Calculated properties

Task: estimate the SevenNet-0+D3(BJ) (machine-learned potential) result for GaInSe2 (Cm, #8).
Answer: volume 27.3 Å³ per atom